Formula, Symmetry, Functional, Remark, Result
cubic antiperovskite Rb3AuO, -, r2SCAN + spin-orbit coupling, "The undoped crystal's own electrons and holes change the coefficient by 10 μV/K or more up to 10¹⁹ per cm³ at 300 K, up to 10²⁰ at 600 K and up to 10²¹ at 900 K, and the second set's often at heavier doping and lower temperature too. Those values, of which some even have their sign reversed, hang on the gap, and on giving electrons and holes the same relaxation time. r2SCAN usually makes a gap too narrow. HSE06 gives these bands a gap of 0.94 eV", intrinsic electrical conductivity divided by the relaxation time at room temperature 0.15 ×10¹⁸ per Ω m s; intrinsic electrical conductivity divided by the relaxation time at 600 K 2.7 ×10¹⁸ per Ω m s; intrinsic electrical conductivity divided by the relaxation time at 900 K 8.5 ×10¹⁸ per Ω m s
Ba2HfS4, "I4/mmm, No. 139", r2SCAN + spin-orbit coupling, "The undoped crystal's own electrons and holes change the coefficient by 10 μV/K or more up to 10¹⁸ per cm³ at 900 K, and the second set's often at heavier doping and lower temperature too. Those values hang on the gap, and on giving electrons and holes the same relaxation time. r2SCAN usually makes a gap too narrow. HSE06 gives these bands a gap of 1.62 eV", σaa/τ at zero doping and T = 600 K 0.00031 ×10¹⁸ per Ω m s; σaa/τ at zero doping and T = 900 K 0.023 ×10¹⁸ per Ω m s; relaxation-time-normalized electrical conductivity of the undoped crystal parallel to the c axis at 600 K 6.8e-05 ×10¹⁸ per Ω m s; relaxation-time-normalized electrical conductivity of the undoped crystal parallel to the c axis at 900 K 0.0038 ×10¹⁸ per Ω m s
Ba2ZnSbP, "P2_1/m, No. 11", r2SCAN + spin-orbit coupling, "The undoped crystal's own electrons and holes change the coefficient by 10 μV/K or more up to 10¹⁸ per cm³ at 600 K and up to 10¹⁹ at 900 K, and the second set's often at heavier doping and lower temperature too. Those values hang on the gap, and on giving electrons and holes the same relaxation time. r2SCAN usually makes a gap too narrow. HSE06 gives these bands a gap of 0.92 eV", intrinsic σ/τ along the most conductive axis at 600 K 0.040 ×10¹⁸ per Ω m s; intrinsic σ/τ along the most conductive axis at 900 K 0.55 ×10¹⁸ per Ω m s; second-largest eigenvalue of the σ/τ tensor at zero doping and 600 K 0.011 ×10¹⁸ per Ω m s; second-largest eigenvalue of the σ/τ tensor at zero doping and 900 K 0.15 ×10¹⁸ per Ω m s; undoped electrical conductivity over relaxation time along the third principal axis at 600 K 0.0068 ×10¹⁸ per Ω m s; undoped electrical conductivity over relaxation time along the third principal axis at 900 K 0.082 ×10¹⁸ per Ω m s
La4N2Te2S, C2/m, HSE06 + spin-orbit coupling, -, intrinsic electrical conductivity divided by the relaxation time at 600 K 0.00015 ×10¹⁸ per Ω m s; intrinsic electrical conductivity divided by the relaxation time at 900 K 0.0094 ×10¹⁸ per Ω m s
AgCu2SbSe4, I-42m, r2SCAN + spin-orbit coupling, "The undoped crystal's own electrons and holes change the coefficient by 10 μV/K or more up to 10²⁰ per cm³ at 300 K, up to 10²⁰ at 600 K and up to 10²¹ at 900 K, and the second set's often at heavier doping and lower temperature too. Those values, of which some even have their sign reversed, hang on the overlap, and on giving electrons and holes the same relaxation time. r2SCAN can close a real gap", σaa/τ at zero doping and T = 300 K 4.0 ×10¹⁸ per Ω m s; σaa/τ at zero doping and T = 600 K 7.9 ×10¹⁸ per Ω m s; σaa/τ at zero doping and T = 900 K 13 ×10¹⁸ per Ω m s; relaxation-time-normalized electrical conductivity of the undoped crystal parallel to the c axis at room temperature 3.6 ×10¹⁸ per Ω m s; relaxation-time-normalized electrical conductivity of the undoped crystal parallel to the c axis at 600 K 7.0 ×10¹⁸ per Ω m s; relaxation-time-normalized electrical conductivity of the undoped crystal parallel to the c axis at 900 K 11 ×10¹⁸ per Ω m s
Al2SiSe, "I-42d, No. 122", r2SCAN + spin-orbit coupling, -, σaa/τ at zero doping and T = 900 K 0.0019 ×10¹⁸ per Ω m s; relaxation-time-normalized electrical conductivity of the undoped crystal parallel to the c axis at 900 K 0.0017 ×10¹⁸ per Ω m s
Cu2HgSnSeS3, "Cm, No. 8", r2SCAN + spin-orbit coupling, "The undoped crystal's own electrons and holes change the coefficient by 10 μV/K or more up to 10¹⁹ per cm³ at 300 K, up to 10²⁰ at 600 K and up to 10²⁰ at 900 K, and the second set's often at heavier doping and lower temperature too. Those values, of which some even have their sign reversed, hang on the gap, and on giving electrons and holes the same relaxation time. r2SCAN usually makes a gap too narrow. HSE06 gives these bands a gap of 0.62 eV", intrinsic electrical conductivity divided by the relaxation time at room temperature 0.55 ×10¹⁸ per Ω m s; intrinsic electrical conductivity divided by the relaxation time at 600 K 1.8 ×10¹⁸ per Ω m s; intrinsic electrical conductivity divided by the relaxation time at 900 K 3.7 ×10¹⁸ per Ω m s
LaCuMg2S4, "Cmcm, No. 63", r2SCAN + spin-orbit coupling, -, σaa/τ at zero doping and T = 900 K 0.00069 ×10¹⁸ per Ω m s; undoped electrical conductivity over relaxation time along the b axis at 900 K 0.00063 ×10¹⁸ per Ω m s; relaxation-time-normalized electrical conductivity of the undoped crystal parallel to the c axis at 900 K 0.00046 ×10¹⁸ per Ω m s
ScSnSe3, "Cmc2_1, No. 36", r2SCAN + spin-orbit coupling, "The undoped crystal's own electrons and holes change the coefficient by 10 μV/K or more up to 10²¹ per cm³ at 300 K, up to 10²¹ at 600 K and up to 10²¹ at 900 K, and the second set's often at heavier doping and lower temperature too. Those values, of which some even have their sign reversed, hang on the overlap, and on giving electrons and holes the same relaxation time. r2SCAN can close a real gap. HSE06 gives these bands no gap", relaxation-time-normalized electrical conductivity of the undoped crystal parallel to the c axis at room temperature 250 ×10¹⁸ per Ω m s; relaxation-time-normalized electrical conductivity of the undoped crystal parallel to the c axis at 600 K 250 ×10¹⁸ per Ω m s; relaxation-time-normalized electrical conductivity of the undoped crystal parallel to the c axis at 900 K 250 ×10¹⁸ per Ω m s
Au2O(SeO3)2, "Pba2, No. 32", r2SCAN + spin-orbit coupling, "The undoped crystal's own electrons and holes change the coefficient by 10 μV/K or more up to 10¹⁸ per cm³ at 900 K, and the second set's often at heavier doping and lower temperature too. Those values hang on the gap, and on giving electrons and holes the same relaxation time. r2SCAN usually makes a gap too narrow. HSE06 gives these bands a gap of 3.03 eV; The holes are so heavy that they may hop rather than move in bands, which the calculation assumes", intrinsic electrical conductivity divided by the relaxation time at 900 K 0.00033 ×10¹⁸ per Ω m s
BaMg2Sb2, P-3m1, HSE06 + spin-orbit coupling, -, intrinsic electrical conductivity divided by the relaxation time at 600 K 0.00011 ×10¹⁸ per Ω m s; intrinsic electrical conductivity divided by the relaxation time at 900 K 0.0088 ×10¹⁸ per Ω m s
CsSnSe3, "P-1, No. 2", r2SCAN + spin-orbit coupling, "The undoped crystal's own electrons and holes change the coefficient by 10 μV/K or more up to 10¹⁸ per cm³ at 900 K, and the second set's often at heavier doping and lower temperature too. Those values hang on the gap, and on giving electrons and holes the same relaxation time. r2SCAN usually makes a gap too narrow. HSE06 gives these bands a gap of 1.89 eV", intrinsic electrical conductivity divided by the relaxation time at 900 K 0.0022 ×10¹⁸ per Ω m s